DFT results

1. CaIn2CdCl6 in R3: MS2 electron effective mass m* 0.94 m0
2. B19 MoRh, +2.4% uniaxial strain along [100]: r²SCAN DOS within ~0.2 eV of EF 0.759 states/eV per atom, mean magnitude of the group velocity on the Fermi surface 5.390 10⁵ m/s, strain energy per atom 11.18 meV per atom, applied uniaxial stress (σ > 0 for tension) 9.965 GPa
3. hexagonal SrPdAs in P-6m2, on the lattice of BaPdAs: GGA-PBEsol Debye temperature (elastic) 231.5 K
4. Sc2Ag2Cu2InSn in P-4m2: PET-MAD-S 1.6 (machine-learned potential) C44 53.18 GPa, Poisson's ratio from the Hill-averaged bulk and shear moduli 0.352, longitudinal sound velocity vl (polycrystalline) 4.023 km/s, transverse wave speed cT in a polycrystalline solid 1.924 km/s, Debye temperature (elastic) 247.0 K